DFT results

[PBE] Pb3BrF5 in Pmn21: heat of formation = -2.10 eV atom⁻¹
[r²SCAN] Ba3Ru2Nb2O12 in P4/mmm: heat of formation = -2.51 eV atom⁻¹
[r²SCAN] Mn5RuO8 in C2/m: heat of formation = -1.86 eV atom⁻¹
[PBE] BiOBr in R-3m, spin-unpolarized: heat of formation = -1.03 eV atom⁻¹; vs experimental value: BiOBr (P4/nmm): formation enthalpy -297 kJ/mol, or -1.03 eV/atom
[r²SCAN] LiCo4O8 in F-43m: heat of formation = -1.27 eV atom⁻¹
[r²SCAN] Fe3Pd in P63/mmc: heat of formation = 0.06 eV atom⁻¹
[r2SCAN+rVV10] Ga2SO2(SO4)2F2 in C2: heat of formation = -1.73 eV atom⁻¹
[HSE06] KMo3Se3 in P63/m: heat of formation = -0.83 eV atom⁻¹
[r²SCAN] Ta3V2B2 in Cmmm: heat of formation = -0.51 eV atom⁻¹
[r2SCAN+rVV10] GdO(OH) in R3m: heat of formation = -2.71 eV atom⁻¹
[r2SCAN+U] Co(ClO2)(ClO4)Cl in P21/m: heat of formation = -0.26 eV atom⁻¹
[r²SCAN] LuPt2B in P6222: heat of formation = -1.08 eV atom⁻¹
[r²SCAN] LaMgAg2 in Fm-3m: heat of formation = -0.25 eV atom⁻¹
[r²SCAN] LaNi4PdSb3 in Cmcm, no spin: heat of formation = -0.47 eV atom⁻¹
[HSEsol] Zn3Al2Te6 in Cm: heat of formation = -0.56 eV atom⁻¹
[r²SCAN] FeCoNiSi in F-43m: heat of formation = -0.30 eV atom⁻¹
[PBE] ScTe2 in Pa-3: heat of formation = -0.84 eV atom⁻¹
[r²SCAN] Ca2Ir2Si in C2/c: heat of formation = -0.81 eV atom⁻¹
[r2SCAN+U] NiF3 in C2/c: heat of formation = -1.83 eV atom⁻¹
[r²SCAN] KSrPdSb in Ama2: heat of formation = -0.74 eV atom⁻¹
[r²SCAN] Tl2BaO4 in Pnma: heat of formation = -1.44 eV atom⁻¹
[r²SCAN] Ca2AgGa in Fm-3m: heat of formation = -0.38 eV atom⁻¹
[PBE] CsCr5Se8 in C2/m: heat of formation = -0.66 eV atom⁻¹
[r2SCAN+D4] P2O2F4 in P-1: heat of formation = -2.43 eV atom⁻¹